DFT results

crystal & space group & method & calculated smallest direct gap [eV] \\
\hline
LuSc3S4F4 & I4mm & HSE06 & 1.740 \\
trigonal Ca3Se2Te & P-3m1 & PBEsol & 2.212 \\